| Crystal | Symmetry | Case | Method | ⟨d_NN⟩ [Å] | Film thickness t from the outermost nuclear positions [Å] | min. internuclear distance [Å] |
|---|---|---|---|---|---|---|
| Ba2MgAsSb | Cmc21 | (100) surface, 4.7 Å film | DFT-HSE06 | 2.887 | 7.420 | 2.640 |
| AgAuHfZr | P4mm | (110) face, 12.2 Å film | DFT-r2SCAN | 2.826 | 10.02 | 2.715 |